Computed values

| Compound | Symmetry | Case | Theory | Remark | Result |
|---|---|---|---|---|---|
| amorphous phase of InGaZnO₄ (270 K/ps quench) | - | O atom (bonded to 3 In and 1 Ga; 2.92 Å from the defect) at an O vacancy holding one H (charge +1; as H on metal; the missing O was bonded to 2 In, 1 Ga and 1 Zn; nearest metals Ga at 1.8 Å, In at 2.2 Å, In at 2.3 Å, Zn at 2.4 Å and In at 3.6 Å) | LAK on r2SCAN geometries | such values missed their lab check; a learned potential made the glass | C_Q(¹⁷O) 1.81 MHz |
| a-SiO₂ (4.1 OH/nm²) | - | reaction O-[C2H6ClSi]* + HfCl4 → O-HfCl3* + [C2H6ClSi]Cl at a full inhibitor layer of dichlorodimethylsilane (bound by SiMe2Cl2 + H* → SiC2H6Cl* + HCl; 2.8 per nm²), less one molecule per cell,, 1.45 nm² periodic slab, gas held at 10 Pa | transition-state theory on ωB97M-V//r2SCAN+rVV10 | not checked against measurements; one patch of a glass that a learned potential made; the slab has a lower form; with estimated vibrations | log k (base 10, k in s⁻¹) for the surface reaction from the adsorbed state at 250 °C -8.0 |
| wurtzite ZnO | P63mc | Cu on Zn's site next to a vacancy of O, in its lowest form at each charge | hybrid DFT (HSE06) | not checked against measurements | ΔE_form at ε_vol = -1.5% (hydrostatic), q = -1, EF at VBM -154 meV; ΔE_form at ε_vol = +1.5% (hydrostatic), q = -1, EF at VBM 134 meV; ΔE_form (-2% biaxial strain, (001) plane, q = -1, EF at VBM) -283 meV; ΔE_form (+2% biaxial strain, (001) plane, q = -1, EF at VBM) 231 meV; change in defect formation energy at -1% strain under uniaxial stress along [100] for charge state -1, most favorable orientation, Fermi level at the VBM -59 meV; change in defect formation energy at +1% strain under uniaxial stress along [100] for charge state -1, most favorable orientation, Fermi level at the VBM 10 meV |
| homogeneous gas reaction in which IrF₆ and TiCl₄ swap ligands to yield IrClF₅ and TiCl₃F | - | - | transition-state theory with Eckart tunneling on ωB97M-V//ωB97X-D3(BJ) | not checked against measurements; strong spin-orbit coupling is left out | log10 of the reaction efficiency k/k_coll at 100 °C in the high-pressure limit -13.3; log10 of the reaction efficiency k/k_coll at 200 °C in the high-pressure limit -11.3; log10 of the reaction efficiency k/k_coll at 300 °C in the high-pressure limit -10.0; log10 of the reaction efficiency k/k_coll at 400 °C in the high-pressure limit -9.1 |
| cluster of 6 copper atoms on the molybdenum (110) surface with half a monolayer of oxygen ordered (2×1) in threefold hollow sites | - | without surface reaction | DFT (PBEsol) | the same calculation in r2SCAN+rVV10 missed its lab check; a larger cell may hold a lower, longer shape | energy of the heaped or upright form less the flat-lying form 0.17 eV |
| aqueous conversion of [Zn(C3H10N2)(H2O)4]²⁺ (octahedral, singlet, ligand bound by 2 amine N) to [Zn(C3H10N2)(H2O)3]²⁺ (square pyramidal, singlet, ligand bound by 2 amine N) | - | balanced by liquid water; ligand, in any protonation state: 1,3-diaminopropane | ωB97M-V/SMD//B3LYP-D4 with 12 explicit outer waters and a learned potential's vibrations | not checked against measurements; unsure by about 10 kJ/mol | standard Gibbs energy change at 25 °C 7.0 kJ mol⁻¹ |
| Ta((CH3)3CN)(HN(CH3)2)(NH2) adsorbed on N-terminated ε-TaN(10-11) | - | - | optB88-vdW//rev-vdW-DF2 | the same calculation in rev-vdW-DF2 missed its lab check | formation energy relative to Ta(s), CH₄(g), NH₃(g) and H₂(g) -0.20 eV |
| wurtzite-structure GaN with 4.17% of its cation sites occupied by In | - | σ = 0, Ga₄₆In₂N₄₈ SQS (one configuration), homogeneous P reversal, wurtzite → h-BN-like → inverted wurtzite | DFT-LDA | the same calculation in r2SCAN+rVV10 missed its lab check; real films switch at far lower fields | intrinsic Ec from the steepest slope of the path (forward) 40.7 MV/cm; homogeneous-switching coercive field from the path's steepest slope, backward 40.7 MV/cm |